Calculated properties

HSE06 hybrid DFT run on diamond cubic Si in Fd-3m, interstitial Au, charge 0, spin 1/2, about Td symmetry, nucleus: Si with 4 Si at 2.34 to 2.35 Å, 4.83 Å from the atom with the most spin, mean of 4 alike (remark: this charge is never the stable one; probably depends on the cell's size; the isotropic part lacks core polarization) finished: principal ²⁹Si hyperfine value (smallest in size) = -66.2 MHz, principal ²⁹Si hyperfine value (middle in size) = -66.2 MHz, principal ²⁹Si hyperfine value (largest in size) = -77.4 MHz